Simulation summary

Task: estimate the r²SCAN+rVV10 result for the sodium thallium zirconium chloride NaTlZrCl6 [P-31c, trigonal].
Answer: average electron effective mass 1.80 m_0

Q: What does r²SCAN+rVV10 give for the strontium scandium indium telluride Sr2ScInTe5 [Cmc2_1, orthorhombic]?
A: The average electron effective mass is 0.40 m_0.

Task: estimate the r²SCAN+rVV10 result for CsHg2Br [P21/m].
Answer: average electron effective mass 0.36 m_0

Task: estimate the r²SCAN+U result for Tl3UCl7 [P1].
Answer: average electron effective mass 30.00 m_0

Q: What does HSE06 with spin–orbit coupling give for the strontium palladium oxide SrPd3O4 [Pm-3n, cubic]?
A: The average electron effective mass is 0.48 m_0.

Q: What does r²SCAN+rVV10 give for Ba3P2Se8 [P2_1/c, monoclinic]?
A: The average electron effective mass is 0.80 m_0.

Task: estimate the r²SCAN result for NdPaN2Se [I4mm, tetragonal].
Answer: average electron effective mass 1.70 m_0

Q: What does r²SCAN+U give for MnCrTi(PO4)3 [R3c, rhombohedral]?
A: The average electron effective mass is 30.00 m_0.

Q: What does r²SCAN give for CaAsO2Br [P21/m]?
A: The average electron effective mass is 0.93 m_0.

Task: estimate the r²SCAN+rVV10 result for Hg(PF6)Cl [C2].
Answer: average electron effective mass 0.47 m_0

Q: What does r²SCAN+rVV10 give for C3H9N9O2 [P21]?
A: The average electron effective mass is 14.00 m_0.

Task: estimate the r²SCAN+rVV10 result for TlPb2BrCl4 [C2/m, monoclinic].
Answer: average electron effective mass 0.52 m_0

Q: What does r²SCAN give for ErPaN2Se [I4mm, tetragonal]?
A: The average electron effective mass is 1.60 m_0.

Q: What does r²SCAN give for Ba4ScWReO12 [R3m, rhombohedral]?
A: The average electron effective mass is 2.40 m_0.

Task: estimate the r²SCAN result for the cesium sodium beryllium hydride Cs3NaBe2H8 [P-3m1, trigonal].
Answer: average electron effective mass 0.77 m_0

Q: What does r²SCAN give for TlHg2PdF8 [P-1]?
A: The average electron effective mass is 10.00 m_0.

Task: estimate the r²SCAN+rVV10 result for C24H24N10O8Zn [P-1, triclinic].
Answer: average electron effective mass 1.60 m_0

Task: estimate the r²SCAN result for the ytterbium bismuth sulfide YbBi2S4 [Pnma, orthorhombic].
Answer: average electron effective mass 1.20 m_0

Task: estimate the r²SCAN result for BiRhSe [P213].
Answer: average electron effective mass 0.68 m_0

Q: What does r²SCAN give for the sodium boride NaB15 [I2_12_12_1, orthorhombic]?
A: The average electron effective mass is 0.62 m_0.

Task: estimate the r²SCAN result for K2PbO2 (potassium plumbite) [P-1, triclinic].
Answer: average electron effective mass 0.86 m_0

Task: estimate the r²SCAN+rVV10 result for the lead tin telluride Pb3SnTe4 [Pm-3m, cubic].
Answer: average electron effective mass 0.17 m_0

Q: What does r²SCAN+rVV10 give for AgGaGeSe4 [I-4, tetragonal]?
A: The average electron effective mass is 0.24 m_0.

Q: What does r²SCAN give for orthorhombic lanthanum yttriate [Pnma, orthorhombic]?
A: The average electron effective mass is 3.10 m_0.

Task: estimate the r²SCAN+U result for Ba2FeInO5 [Imma].
Answer: average electron effective mass 0.46 m_0

Task: estimate the r²SCAN+rVV10 result for Cs4NdAc3S8 [R-3m].
Answer: average electron effective mass 0.61 m_0

Q: What does r²SCAN give for the magnesium beryllium oxide MgBeO2 [Pna2_1, orthorhombic]?
A: The average electron effective mass is 0.44 m_0.

Task: estimate the r²SCAN+rVV10 result for C12H16N2O5S [P-1, triclinic].
Answer: average electron effective mass 4.80 m_0

Q: What does r²SCAN+rVV10 give for the cesium ytterbium bromide CsYbBr3 [Pm-3m, cubic]?
A: The average electron effective mass is 0.33 m_0.

Task: estimate the r²SCAN result for CaBi2O(PO4)2 [Pnma, orthorhombic].
Answer: average electron effective mass 1.70 m_0

Q: What does r²SCAN give for Ca2MgAl2Si3O12 [P1]?
A: The average electron effective mass is 0.46 m_0.

Q: What does r²SCAN+rVV10 give for PuH2Cl [R-3m, rhombohedral]?
A: The average electron effective mass is 24.00 m_0.